Relaxed structures from a DFT study of the reaction Ir(C2H4)2(acac)* → Ir(CH3C(O)CC(CH3)O)(C2H4)2* + H* on Ir(211) precovered with 1.6 acac per nm²

They can include metastable forms and reference structures, such as a clean host or a free molecule. Learned potentials proposed many of the starting structures, and made any amorphous part.

A slab (C15H21Ir120O6), relaxed in rev-vdW-DF2 with the first 60 atoms held:
162
Lattice="13.643 0 0 -2.7286 13.3674 0 0 0 27.5" pbc="T T F"
Ir 6.822 0 6
Ir -0.273 1.337 6
Ir 6.276 2.674 6
Ir -0.819 4.01 6
Ir 5.73 5.347 6
Ir -1.364 6.684 6
Ir 5.184 8.02 6
Ir -1.91 9.357 6
Ir 4.639 10.694 6
Ir -2.456 12.031 6
Ir 2.183 0.446 6.788
Ir 8.732 1.782 6.788
Ir 1.637 3.119 6.788
Ir 8.186 4.456 6.788
Ir 1.091 5.792 6.788
Ir 7.64 7.129 6.788
Ir 0.546 8.466 6.788
Ir 7.094 9.803 6.788
Ir 0 11.139 6.788
Ir 6.549 12.476 6.788
Ir 11.187 0.891 7.575
Ir 4.093 2.228 7.575
Ir 10.642 3.565 7.575
Ir 3.547 4.901 7.575
Ir 10.096 6.238 7.575
Ir 3.002 7.575 7.575
Ir 9.55 8.912 7.575
Ir 2.456 10.248 7.575
Ir 9.004 11.585 7.575
Ir 1.91 12.922 7.575
Ir 0 0 8.363
Ir 6.549 1.337 8.363
Ir -0.546 2.674 8.363
Ir 6.003 4.01 8.363
Ir -1.091 5.347 8.363
Ir 5.457 6.684 8.363
Ir -1.637 8.02 8.363
Ir 4.912 9.357 8.363
Ir -2.183 10.694 8.363
Ir 4.366 12.031 8.363
Ir 9.004 0.446 9.151
Ir 1.91 1.782 9.151
Ir 8.459 3.119 9.151
Ir 1.364 4.456 9.151
Ir 7.913 5.792 9.151
Ir 0.819 7.129 9.151
Ir 7.367 8.466 9.151
Ir 0.273 9.803 9.151
Ir 6.822 11.139 9.151
Ir -0.273 12.476 9.151
Ir 4.366 0.891 9.938
Ir 10.914 2.228 9.938
Ir 3.82 3.565 9.938
Ir 10.369 4.901 9.938
Ir 3.274 6.238 9.938
Ir 9.823 7.575 9.938
Ir 2.729 8.912 9.938
Ir 9.277 10.248 9.938
Ir 2.183 11.585 9.938
Ir 8.732 12.922 9.938
Ir 13.343 1.337 10.717
Ir 6.247 2.67 10.716
Ir 12.798 4.002 10.714
Ir 5.706 5.345 10.718
Ir 12.257 6.684 10.711
Ir 5.151 8.01 10.719
Ir 11.704 9.36 10.723
Ir 4.607 10.691 10.718
Ir 11.162 12.027 10.716
Ir 4.062 13.358 10.718
Ir 2.152 0.439 11.442
Ir 1.61 3.12 11.447
Ir 8.691 1.779 11.46
Ir 8.165 4.45 11.454
Ir 1.069 5.792 11.451
Ir 7.615 7.12 11.458
Ir 0.511 8.472 11.481
Ir 7.055 9.791 11.462
Ir -0.027 11.129 11.483
Ir 6.514 12.471 11.454
Ir 11.186 0.906 12.258
Ir 4.095 2.221 12.266
Ir 10.633 3.592 12.298
Ir 3.557 4.904 12.296
Ir 10.103 6.236 12.278
Ir 3.017 7.559 12.324
Ir 9.557 8.882 12.302
Ir 2.451 10.24 12.286
Ir 9.006 11.582 12.255
Ir 1.921 12.93 12.326
Ir 13.621 0.008 13.138
Ir 6.545 1.326 13.113
Ir 6.02 4.014 13.122
Ir -1.095 5.361 13.106
Ir 5.481 6.689 13.141
Ir 11.984 8.025 13.091
Ir 4.905 9.356 13.107
Ir 11.454 10.711 13.135
Ir 4.373 12.025 13.125
Ir 13.092 2.685 13.155
Ir 8.982 0.44 13.782
Ir 1.848 1.772 13.753
Ir 8.428 3.095 13.783
Ir 1.299 4.467 13.756
Ir 7.886 5.779 13.754
Ir 0.814 7.123 13.771
Ir 7.378 8.473 13.777
Ir 0.239 9.789 13.829
Ir 6.798 11.138 13.779
Ir -0.32 12.53 13.764
Ir 10.816 2.186 14.506
Ir 3.729 3.544 14.537
Ir 9.173 10.287 14.509
Ir 8.626 12.906 14.5
Ir 4.255 0.906 14.565
Ir 10.354 4.861 14.589
Ir 3.216 6.203 14.552
Ir 9.787 7.628 14.636
Ir 2.683 8.891 14.556
Ir 2.091 11.579 14.576
O -0.284 9.778 15.908
O 11.312 7.205 15.997
H -0.217 5.65 16.195
H 6.652 3.303 16.341
C 11.294 5.893 16.265
O 4.647 1.556 16.44
C 4.546 2.917 16.42
O 8.721 7.24 16.473
O 2.846 9.398 16.482
C 2.734 10.749 16.505
C 3.184 3.489 16.576
O 3.144 5.901 16.626
H 4.832 11.185 16.569
C 1.398 11.378 16.575
C 10.022 5.255 16.697
H 5.672 4.718 16.823
C -1.059 5.367 16.846
C 0.182 10.578 16.753
H 2.439 2.734 16.863
C 5.773 3.628 16.919
H 12.557 4.273 16.945
C 8.96 6.151 17.073
C 3.917 11.459 17.113
H 3.792 12.55 17.076
C 2.957 4.794 17.204
H 1.391 12.311 17.152
H 10.115 4.351 17.303
H -0.903 5.827 17.839
H 5.935 3.362 17.98
C -0.594 10.74 18.025
H -1.064 11.739 18.014
H -1.379 9.978 18.088
H 4.031 11.136 18.163
C 8.15 5.87 18.305
H 7.198 6.413 18.268
H 7.978 4.792 18.42
H 1.417 4.401 18.623
C 2.433 4.831 18.608
H 0.07 10.7 18.901
H 2.391 5.863 18.975
H 8.716 6.214 19.187
H 3.052 4.209 19.273
